First-principles data

When Sc substituting for In in InTe (Fm-3m) (1 in 16) is calculated with HSE06, the density of states within about 0.4 eV of the Fermi level is 0.372 states/eV per atom. We ran PBEsol on the (100) surface of CaMgAg5 (I-4m2) (7.1 Å film) and found that its surface energy is 1.07 J/m2. We ran MACE-MPA-0 (machine-learned potential) on Pb2Ti3O8 (C2/m) (remark: without LO-TO splitting) and found that its highest zone-center phonon is 651 cm-1. When an O(N) center (site 1 of 3) in Mg2TiSiN4 (Pmn21) (1 in 16) is calculated with MACE-MPA-0 (machine-learned potential), the substitution energy is -2.76 eV.